{"compound": "IrNi6Cu", "space_group": "Fmmm", "method": "DFT-r2SCAN", "average volume per atom [A^3/atom]": 11.2}
{"compound": "Nb3WMo6", "space_group": "P2_1/m", "method": "DFT-PBEsol", "average volume per atom [A^3/atom]": 15.9}